Simulation summary

crystal	space group	functional	remark	energy of mixing from AlGaN2 and AlInN2 in the P3m1 structure [meV/atom]
monoclinic Al2InGaN4	Cm	GGA-PBEsol	doubtful: it relaxed to a cell whose proportions differ from the given one's by over 8%	3.128